First-principles data

crystal  space group  case  method  net magnetization [Bohr magnetons per atom]
Sr2VSnS6  P-3m1  at 4.5 GPa  PBE  0.10
Eu3ReC7  Cmcm  -  PBE+U  1.92
BaVO2S  Pmm2  uniaxial [010] strain of +0.75%  rev-vdW-DF2  0.16
Li2FeCuO4  I-4m2  -  PBE+U  0.67
MnS  Cmc21  uniaxial [100] strain of -0.75%  PBEsol  0.00
GdIrPt3As6  C2/c  -  PBE+U  0.64
Mg3MnTe4  P-4m2  +0.75% (001) biaxial strain  PBE  0.00
WVO4  Cmmm  +2.4% uniaxial strain along [100]  PBE  0.35
Fe5Ni  R-3m  +0.8% biaxial strain in the (11-20) plane  PBE  2.30
CuFe2Se4  Fd-3m  -  LDA  0.15
LaBi2FeO6  R3  -  LAK  0.50
CuInSn2O6  Amm2  -  HSE03  0.00
FePdAsCl  Pmm2  using the FeNiAsCl cell parameters  rev-vdW-DF2  0.70
RuCoNi  P21/m  -  SCAN  0.83
HgBa2Ca2Fe3O8  P4/mmm  -  PBEsol  0.55
ZnNi2O4  Fd-3m  (001)-layered antiferromagnetic order  PBEsol  0.00